Compound  Symmetry  Case  Method  Remark  Result
AuNi5  C2/m  at a pressure of 16 GPa  GGA-PBEsol  -  average DOS within approximately ±0.2 eV of the Fermi level 1.559 states/eV per atom; spin polarisation near the Fermi level -76.96 %; largest local magnetic moment (spin contribution) 0.666 Bohr magnetons
Ta3MoN2  P3m1  +3% biaxial strain in the (0001) plane  optB88-vdW  -  average DOS within approximately ±0.2 eV of the Fermi level 0.512 states/eV per atom
VSn  P6/mmm  ε_biax = +2% in the (10-10) plane  r²SCAN  -  average DOS within approximately ±0.2 eV of the Fermi level 0.789 states/eV per atom; energy relative to the unstrained structure 11.16 meV/atom; direction-averaged in-plane stress σip (positive for tension) 4.429 GPa
PbGeP2  I-42d  -  GGA-PBEsol  -  average DOS within approximately ±0.2 eV of the Fermi level 0.043 states/eV per atom
TaMo8  I4/mmm  at a pressure of 6 GPa  TASK  doubtful: the k-mesh, or the interpolation on it, may be too coarse  average DOS within approximately ±0.2 eV of the Fermi level 0.492 states/eV per atom
AgCu2In5  Cm  ε_biax = -2.4% in the (001) plane  HSE12  doubtful: the k-mesh, or the interpolation on it, may be too coarse  average DOS within approximately ±0.2 eV of the Fermi level 0.271 states/eV per atom
RbTmO2  R-3m  -  OFR2  -  average DOS within approximately ±0.2 eV of the Fermi level 1.696 states/eV per atom; avg. Fermi velocity vF 0.327 10⁵ m/s; spin polarisation near the Fermi level -100 %; largest local magnetic moment (spin contribution) 1.801 Bohr magnetons
TiCoNi2Ge2  P4mm  -  PBEsol+SOC  -  average DOS within approximately ±0.2 eV of the Fermi level 1.122 states/eV per atom; largest local magnetic moment (spin contribution) 1.087 Bohr magnetons; maximum on-site orbital magnetic moment (absolute value) 0.111 Bohr magnetons
La2Ir3InSi4  P-4m2  at 1.5 GPa  GGA-PBEsol  doubtful  average DOS within approximately ±0.2 eV of the Fermi level 0.624 states/eV per atom
MgHf5  P-62m  -  GGA-PBEsol  -  average DOS within approximately ±0.2 eV of the Fermi level 0.912 states/eV per atom
TaMn4Au  F-43m  -  vdW-DF-C09  -  average DOS within approximately ±0.2 eV of the Fermi level 1.291 states/eV per atom; spin polarisation near the Fermi level 46.08 %; largest local magnetic moment (spin contribution) 0.371 Bohr magnetons
β-molybdenum monoboride  -  -  HSE  doubtful: the k-mesh, or the interpolation on it, may be too coarse  average DOS within approximately ±0.2 eV of the Fermi level 0.342 states/eV per atom; avg. Fermi velocity vF 7.318 10⁵ m/s
tungsten carbide (WC)  P4/nmm  -  rSCAN  -  average DOS within approximately ±0.2 eV of the Fermi level 0.457 states/eV per atom; avg. Fermi velocity vF 7.506 10⁵ m/s
La4IrSeS2  P2/m  [001] axis strained uniaxially by +1.2%  GGA-PBEsol  -  average DOS within approximately ±0.2 eV of the Fermi level 0.741 states/eV per atom; energy relative to the unstrained structure 0.840 meV/atom; σ_uniaxial (tensile > 0) 0.938 GPa
fluorite-type lead(IV) oxide  -  -  HSE06+D3(BJ)  -  average DOS within approximately ±0.2 eV of the Fermi level 0.174 states/eV per atom; avg. Fermi velocity vF 2.147 10⁵ m/s
Co4In3Sn2Sb  P3m1  -  vdW-DF-C09  -  average DOS within approximately ±0.2 eV of the Fermi level 0.893 states/eV per atom